Calculated properties

DFT (PBEsol) run on magnesium hafnium nitride (Mg4HfN4) (P-43m), neutral Mg self-interstitial (Mg_i), pure-element reservoirs, 36-atom supercell (remark: doubtful) finished: formation energy = -1.28 eV
DFT (PBEsol) run on TiTaCN (R3m), neutral C self-interstitial (C_i), pure-element reservoirs, 28-atom supercell finished: formation energy = 4.91 eV
SevenNet-0 (machine-learned potential) run on indium gallium antimonide (In2GaSb3) (P3m1), neutral Cu in an interstitial position (Cu_i), pure-element reservoirs, 24-atom supercell finished: formation energy = 0.90 eV
SCAN run on Al2O3 (R-3), neutral Al vacancy (site 3 of 3), 40-atom cell, Al-rich (remark: doubtful: it includes the strain energy of another functional's geometry) finished: formation energy = 11.67 eV
PET-OMat-S (machine-learned potential) run on diarsenic triselenide (As2Se3), neutral Se vacancy (VSe) (site 1 of 2) in a sheet, 30-atom host supercell, As-rich regime (remark: doubtful: it relaxed to a cell whose proportions differ from the given one's by over 8%) finished: formation energy = 0.52 eV
SevenNet-0 (machine-learned potential) run on FeSi-type chromium monosilicide, neutral H in an interstitial position (H_i), 32-atom host supercell, Si-rich regime finished: formation energy = 0.09 eV
DFT-LDA run on copper chromium disulfide (CuCrS2) (R3m), neutral Cu antisite on the Cr site (CuCr), pure-element reservoirs, 28-atom supercell (remark: doubtful: it includes the strain energy of another functional's geometry) finished: formation energy = 1.42 eV
PBE+D3(BJ) run on ordered Hf0.5Ti0.5SSe (P-3m1), neutral Ti self-interstitial (Ti_i), pure-element reservoirs, 24-atom supercell finished: formation energy = -2.39 eV
DFT-LDA run on TiMoS2Se2 (P3m1), neutral Se antisite on the Mo site (SeMo), pure-element reservoirs, 24-atom supercell (remark: doubtful: it includes the strain energy of another functional's geometry) finished: formation energy = 4.49 eV
DFT-LDA run on copper zinc hafnium sulfide (Cu2ZnHfS4) (I-4), neutral Cu antisite on the Hf site (CuHf), pure-element reservoirs, 32-atom supercell (remark: doubtful: it includes the strain energy of another functional's geometry) finished: formation energy = 4.57 eV
PET-OMat-S (machine-learned potential) run on indium gallium zinc oxide (InGaZnO4) (R3m), neutral Zn vacancy (VZn), pure-element reservoirs, 28-atom supercell finished: formation energy = 5.77 eV
DFT (PBE) run on ordered Ge1.5Si1.5N4 (Pm), neutral Ge vacancy (VGe) (site 2 of 3), pure-element reservoirs, 42-atom supercell finished: formation energy = 8.65 eV
DFT (PBEsol) run on B3N2P (P3m1), neutral B vacancy (VB) (next to 4 N), pure-element reservoirs, 24-atom supercell finished: formation energy = 2.79 eV
PBE+D3(BJ) run on ordered Sn0.5Ge0.5O2 (Cmmm), neutral O vacancy (VO) (next to 1 Ge and 2 Sn), pure-element reservoirs, 24-atom supercell finished: formation energy = 3.84 eV
PET-MAD-S 1.6 (machine-learned potential) run on Hf4TiCN4 (Cm), neutral C antisite on the N site (CN) (site 4 of 4), pure-element reservoirs, 30-atom supercell finished: formation energy = 1.42 eV
MACE-MPA-0 (machine-learned potential) run on ordered Ga0.5In0.5As0.5Sb0.5 (P3m1), neutral Ga vacancy (VGa) (next to 4 As), pure-element reservoirs, 36-atom supercell finished: formation energy = 2.10 eV
DFT-LDA run on GeSSe (P3m1), neutral S vacancy (VS) (site 2 of 2), pure-element reservoirs, 24-atom supercell (remark: doubtful: it includes the strain energy of another functional's geometry) finished: formation energy = 1.47 eV
RPBE run on SrPd2Ge2 (I4/mmm), neutral Pd vacancy, 25-atom cell, from the pure elements (remark: doubtful: it includes the strain energy of another functional's geometry) finished: formation energy = 1.35 eV
r2SCAN+D3(BJ) run on cubic trilithium antimonide, neutral Li vacancy (VLi) (next to 8 Li), 64-atom host supercell, Li-rich regime (remark: doubtful: it includes the strain energy of another functional's geometry) finished: formation energy = 0.99 eV
revPBE run on ZnS (P42/mnm), neutral S vacancy, 32-atom cell, S-rich (remark: doubtful: it includes the strain energy of another functional's geometry) finished: formation energy = 3.13 eV
DFT (PBEsol) run on hafnium(IV) selenide (HfSe2), neutral Hf vacancy (VHf) in a sheet, in-plane biaxial strain ε = +1%, 36-atom cell, Hf-rich limit (remark: doubtful) finished: formation energy = 7.32 eV
rVV10 run on ordered Ge0.25Si0.75 (Pm), neutral Si vacancy (VSi) (site 1 of 9), 24-atom host supercell, Si-rich regime (remark: doubtful: it includes the strain energy of another functional's geometry) finished: formation energy = 2.74 eV
vdW-DF-cx run on Ge2Si (Pm), neutral O in an interstitial position (O_i), 24-atom host supercell, Si-rich regime (remark: doubtful: it includes the strain energy of another functional's geometry) finished: formation energy = -3.10 eV
DFT (PBE) run on ordered Si0.5Ge0.4375Sn0.0625 (Cm), neutral Si vacancy (VSi) (site 2 of 8), pure-element reservoirs, 48-atom supercell finished: formation energy = 0.49 eV
r2SCAN meta-GGA run on ordered Cd0.25Hg0.75Se (P-42m), neutral Cd self-interstitial (Cd_i), -0.5% biaxial (001) strain, 32-atom supercell, elemental reference states (remark: doubtful: it includes the strain energy of another functional's geometry) finished: formation energy = 1.07 eV
MACE-MPA-0 (machine-learned potential) run on magnesium titanium oxide (Mg2Ti3O8) (P63mc), neutral Mg vacancy (VMg) (4-fold site), pure-element reservoirs, 26-atom supercell finished: formation energy = 7.59 eV
PBE+D3(BJ) run on Bi2Sb2SeTe5 (Cm), neutral Bi vacancy (site 2 of 2), 30-atom cell, from the pure elements finished: formation energy = 2.51 eV
WC run on cesium yttrium cadmium selenide (CsYCdSe3) (Cmcm), neutral Cd vacancy (VCd), pure-element reservoirs, 36-atom supercell (remark: doubtful: it includes the strain energy of another functional's geometry) finished: formation energy = 2.98 eV
DFT (PBEsol) run on PbSnS2 (P-1), neutral Pb vacancy, 32-atom cell, from the pure elements (remark: doubtful) finished: formation energy = 1.11 eV
r2SCAN+D3(BJ)-ATM run on lanthanum lutetium yttrium oxide (La2LuYO6) (Pm), neutral O vacancy (VO) (next to 1 La, 2 Lu and 1 Y), pure-element reservoirs, 30-atom supercell (remark: doubtful: it includes the strain energy of another functional's geometry) finished: formation energy = 6.96 eV
SevenNet-0 (machine-learned potential) run on cobalt triantimonide skutterudite, neutral Sb antisite on the Co site (SbCo), 32-atom host supercell, Sb-rich regime finished: formation energy = 1.53 eV
SevenNet-0 (machine-learned potential) run on ScZnAlO4 (R3m), neutral O vacancy (next to 1 Al and 3 Sc), under -3% of biaxial strain in the (0001) plane (on the ordered crystal's own axes), 28-atom cell, from the pure elements finished: formation energy = 6.91 eV